Formula  Case  Theory  Remark  Result
bare Cu(111)  reaction Ru(dmpd)2 → Ru(dmpd)* + dmpd* (Ru(dmpd)2 = bis(2,4-dimethylpentadienyl)ruthenium) at a full inhibitor layer of aniline (bound by aniline → C6H6N* + ½ H2; 5.4 per nm²), 1.48 nm² cell, gas at 10 Pa  transition-state theory on optB88-vdW//r2SCAN+rVV10  not checked against measurements; a surface atom is drawn up, over an unknown barrier; from a constrained structure, not a true saddle; with estimated vibrations  Arrhenius activation energy of the reaction from the adsorbed state (250 °C) 2.97 eV; log10 of the rate constant of the reaction from the adsorbed state in s⁻¹ (250 °C) -14.3; log10 of the reaction probability per collision (250 °C) -27.9
OH-terminated amorphous HfO$_{2}$ (6.7 OH nm⁻²)  reaction O-H* + HfCp(NMe2)3 → O-Hf(C5H5)(NMe2)2* + HNMe2 (HfCp(NMe2)3 = (cyclopentadienyl)tris(dimethylamido)hafnium) at a full inhibitor layer of 1-hexyne (bound by BuCCH + OH* → C6H9* + H2O; 5.0 per nm²), less one molecule per cell,, 1.19 nm² cell, gas at 10 Pa  transition-state theory on HSE06-D3(BJ)//r2SCAN+rVV10  not checked against measurements; from a constrained structure, not a true saddle; one patch of a glass that a learned potential made; with estimated vibrations  Arrhenius activation energy of the reaction from the adsorbed state (250 °C) 3.62 eV; log10 of the rate constant of the reaction from the adsorbed state in s⁻¹ (250 °C) -26.8; log10 of the reaction probability per collision (250 °C) -39.1
clean Ru(0001) surface  reaction Ru(acac)2(CO)2 → Ru(acac)2(CO)* + CO* (Ru(acac)2(CO)2 = bis(acetylacetonato)dicarbonylruthenium) at a full inhibitor layer of butanethiol (bound by BuSH → C4H9S* + ½ H2; 5.7 per nm²), 1.57 nm² cell, gas at 10 Pa  transition-state theory on optB88-vdW//r2SCAN+rVV10  not checked against measurements; a surface atom is drawn up, over an unknown barrier; from a constrained structure, not a true saddle; with estimated vibrations  Arrhenius activation energy of the reaction from the adsorbed state (250 °C) 5.47 eV; log10 of the rate constant of the reaction from the adsorbed state in s⁻¹ (250 °C) -41.3; log10 of the reaction probability per collision (250 °C) -53.2
disordered RuO$_{2}$ layer on Ru(0001), with 3.8 OH per nm² (a model of ruthenium's native oxide)  reaction C4H9S* + H2 → BuSH + H* at a full inhibitor layer of butanethiol (bound by BuSH + OH* → C4H9S* + H2O; 3.8 per nm²), 1.57 nm² cell, gas at 10 Pa  transition-state theory on r2SCAN+rVV10  this method missed its lab check on layers' densities and losses; a structure isn't fully relaxed; its electronic state is in doubt; one patch of a glass that a learned potential made  Arrhenius activation energy of the reaction from the adsorbed state (250 °C) 1.17 eV; log10 of the prefactor of the reaction from the adsorbed state in s⁻¹ (250 °C) 13.2; log10 of the rate constant of the reaction from the adsorbed state in s⁻¹ (250 °C) 2.0; log10 of the reaction probability per collision (250 °C) -12.6
bare W(110)  reaction [C4H9S]* + AlCl3 → Cl* + [C4H9S]AlCl2* at a full inhibitor layer of butanethiol (bound by BuSH → C4H9S* + ½ H2; 6.1 per nm²), less one molecule per cell,, 1.48 nm² cell, gas at 10 Pa  transition-state theory on optB88-vdW//r2SCAN+rVV10  not checked against measurements; from a constrained structure, not a true saddle; the reference layer relaxed to a lower form; the top may be a constrained point on the way into the layer; with estimated vibrations  Arrhenius activation energy of the reaction from the adsorbed state (250 °C) 0.51 eV; log10 of the rate constant of the reaction from the adsorbed state in s⁻¹ (250 °C) 7.1; log10 of the reaction probability per collision (250 °C) -4.9
bare TiN(100)  reaction [C2H5S]* + Ru(tmm)(CO)3 → [C2H5S]Ru(tmm)(CO)2* + CO (Ru(tmm)(CO)3 = tricarbonyl(trimethylenemethane)ruthenium) at a full inhibitor layer of diethyl sulfide (bound by Et2S → C2H5S* + C2H5*; 2.2 per nm²), 1.78 nm² cell, gas at 10 Pa  transition-state theory on optB88-vdW//r2SCAN+rVV10  not checked against measurements; a higher saddle may lie on the way; an unconfirmed saddle; with estimated vibrations  Arrhenius activation energy of the reaction from the adsorbed state (250 °C) 1.75 eV; log10 of the rate constant of the reaction from the adsorbed state in s⁻¹ (250 °C) -3.8; log10 of the reaction probability per collision (250 °C) -13.0
SiO$_{2}$ (amorphous, dried, strained exposed Si, 1.4 free OH/nm²)  reaction O-H* + RuCp2 → O-Ru(C5H5)* + CpH (RuCp2 = bis(cyclopentadienyl)ruthenium), 1.45 nm² cell, gas at 10 Pa  transition-state theory on HSE06-D3(BJ)//r2SCAN+rVV10  r2SCAN+rVV10 missed its lab check on sticking probabilities; one patch of a glass that a learned potential made; the slab has a lower form  Arrhenius activation energy of the reaction from the adsorbed state (250 °C) 2.10 eV; log10 of the rate constant of the reaction from the adsorbed state in s⁻¹ (250 °C) -8.1; log10 of the reverse rate constant in s⁻¹ (250 °C) 6.9; log10 of the reaction probability per collision (250 °C) -18.5
(0001) surface of wurtzite CoO bearing 5.7 bridging OH groups per square nanometre, representing cobalt native oxide  reaction C6H11O* + H2 → C6H12O + H* at a full inhibitor layer of 3-hexyne (bound by hexyne + H* → C6H11*; 2.8 per nm²), 1.40 nm² cell, gas at 10 Pa  transition-state theory on rev-vdW-DF2//r2SCAN+rVV10  r2SCAN+rVV10 missed its lab check on layers' densities and losses; this method nearly closes the oxide's gap  Arrhenius activation energy of the reaction from the adsorbed state (250 °C) 0.93 eV; log10 of the rate constant of the reaction from the adsorbed state in s⁻¹ (250 °C) -0.5; log10 of the reverse rate constant in s⁻¹ (250 °C) 12.9; log10 of the reaction probability per collision (250 °C) -12.0
Cl-passivated Si(100)-2×1 with each dimer atom bonded to one Cl  reaction Cl* + Si3H8 → H* + SiH(SiH3)2Cl, 1.18 nm² cell, gas at 10 Pa  transition-state theory on r2SCAN+rVV10  this method missed its lab check on sticking probabilities; with estimated vibrations  Arrhenius activation energy of the reaction from the adsorbed state (250 °C) 1.61 eV; log10 of the prefactor of the reaction from the adsorbed state in s⁻¹ (250 °C) 11.3; log10 of the rate constant of the reaction from the adsorbed state in s⁻¹ (250 °C) -4.2; log10 of the reverse rate constant in s⁻¹ (250 °C) -3.1; log10 of the reaction probability per collision (250 °C) -18.4
bare TiSi$_{2}$ (C54) (001)  reaction C4H10O3P* + H2O → BuPO3H2 + OH* at a full inhibitor layer of butylphosphonic acid (bound by BuPO3H2 → PC4H10O3* + H*; 3.8 per nm²), 1.57 nm² cell, gas at 10 Pa  transition-state theory on optB88-vdW//r2SCAN+rVV10  r2SCAN+rVV10 missed its lab check on layers' densities and losses; includes a rearrangement of the surface; the saddle may be that of another motion; the slab has a lower form  Arrhenius activation energy of the reaction from the adsorbed state (250 °C) 0.85 eV; log10 of the rate constant of the reaction from the adsorbed state in s⁻¹ (250 °C) 5.5
θ-TaN(0001), with a full layer of NH in the places of the next N  reaction N-H* + MoO2Cl2 → N-MoO2Cl* + HCl, 0.89 nm² cell, gas at 10 Pa  transition-state theory on r2SCAN+rVV10  this method missed its lab check on sticking probabilities; crowded by its periodic images; its electronic state is in doubt; the adsorbed molecule is an ion; with estimated vibrations  Arrhenius activation energy of the reaction from the adsorbed state (250 °C) 1.05 eV; log10 of the prefactor of the reaction from the adsorbed state in s⁻¹ (250 °C) 11.6; log10 of the rate constant of the reaction from the adsorbed state in s⁻¹ (250 °C) 1.5
amorphous Al2O3 with 7.2 OH per nm²  reaction C8H17S* + H2 → OctSH + H* at a full inhibitor layer of 1-octanethiol (bound by OctSH + OH* → C8H17S* + H2O; 4.5 per nm²), 1.11 nm² cell, gas at 10 Pa  transition-state theory on ωB97M-V//r2SCAN+rVV10  r2SCAN+rVV10 missed its lab check on layers' densities and losses; one patch of a glass that a learned potential made; the slab has a lower form  Arrhenius activation energy of the reaction from the adsorbed state (250 °C) 1.67 eV; log10 of the rate constant of the reaction from the adsorbed state in s⁻¹ (250 °C) -4.6; log10 of the reverse rate constant in s⁻¹ (250 °C) 4.2; Arrhenius activation energy of desorption of the gaseous product (250 °C) 1.04 eV; log10 of the rate constant of desorption of the gaseous product in s⁻¹ (250 °C) 9.3; log10 of the reaction probability per collision (250 °C) -18.5
amorphous Si3N4 with 4.3 NH2 and 4.3 NH per nm²  reaction [C2H4S2]H* + Hf(NMe2)4 → [C2H4S2]Hf(NMe2)3* + HNMe2 (Hf(NMe2)4 = tetrakis(dimethylamido)hafnium) at a full inhibitor layer of 1,2-ethanedithiol (bound by ethanedithiol + NH2* → C2H5S2* + NH3; 3.4 per nm²), 1.16 nm² cell, gas at 10 Pa  transition-state theory on r2SCAN+rVV10  not checked against measurements; its edge-sharing tetrahedra may be unusually reactive; one patch of a glass that a learned potential made; the reference layer relaxed to a lower form; the slab has a lower form; the top may be a constrained point on the way into the layer; with estimated vibrations  Arrhenius activation energy of the reaction from the adsorbed state (250 °C) 0.19 eV; log10 of the prefactor of the reaction from the adsorbed state in s⁻¹ (250 °C) 13.1; log10 of the rate constant of the reaction from the adsorbed state in s⁻¹ (250 °C) 11.3; log10 of the reverse rate constant in s⁻¹ (250 °C) 5.4; log10 of the reaction probability per collision (250 °C) -1.1
amorphous MoO3 with 4.1 OH per nm² (a model of molybdenum's native oxide), carrying the product of O-H* + Ru(tmm)(CO)3 → O-Ru(CO)3(tmm·H)*  reaction Ru(CO)3(tmm·H)* + H2 → Ru(CO)2(tmm·H)(H2)* + CO, 1.46 nm² cell, gas at 10 Pa  transition-state theory on HSE06-D3(BJ)//r2SCAN+rVV10  not checked against measurements; one patch of a glass that a learned potential made; the ligand could probably leave far faster unaided; with estimated vibrations  Arrhenius activation energy of the reaction from the adsorbed state (250 °C) 1.49 eV; log10 of the rate constant of the reaction from the adsorbed state in s⁻¹ (250 °C) -0.9; log10 of the reverse rate constant in s⁻¹ (250 °C) 7.8; log10 of the reaction probability per collision (250 °C) -12.1
Mo(110), with half a layer of O in threefold hollows (2×1)  reaction Ru(tmm)(CO)3 → Ru(tmm)(CO)2* + CO* (Ru(tmm)(CO)3 = tricarbonyl(trimethylenemethane)ruthenium) at a full inhibitor layer of butanethiol (bound by BuSH → C4H9S* + ½ H2; 5.0 per nm²), 1.82 nm² cell, gas at 10 Pa  transition-state theory on r2SCAN+rVV10  not checked against measurements; a higher saddle may lie on the way; with estimated vibrations  Arrhenius activation energy of the reaction from the adsorbed state (250 °C) 3.13 eV; log10 of the prefactor of the reaction from the adsorbed state in s⁻¹ (250 °C) 12.4; log10 of the rate constant of the reaction from the adsorbed state in s⁻¹ (250 °C) -17.8; log10 of the reverse rate constant in s⁻¹ (250 °C) -2.6; log10 of the reaction probability per collision (250 °C) -31.1
monoclinic ZrO$_{2}$($\bar{1}$11), hydroxylated (4.5 bridging OH per nm²)  reaction O-H* + Zr(NMe2)4 → O-Zr(NMe2)3* + HNMe2 (Zr(NMe2)4 = tetrakis(dimethylamido)zirconium) at a full inhibitor layer of butanethiol (bound by BuSH + OH* → C4H9S* + H2O; 3.0 per nm²), less one molecule per cell,, 1.33 nm² cell, gas at 10 Pa  transition-state theory on r2SCAN+rVV10  not checked against measurements; an unconfirmed saddle; other bonds change too; with estimated vibrations  Arrhenius activation energy of the reaction from the adsorbed state (250 °C) 0.38 eV; log10 of the prefactor of the reaction from the adsorbed state in s⁻¹ (250 °C) 13.1; log10 of the rate constant of the reaction from the adsorbed state in s⁻¹ (250 °C) 9.4; log10 of the reverse rate constant in s⁻¹ (250 °C) 10.7; log10 of the reaction probability per collision (250 °C) -1.8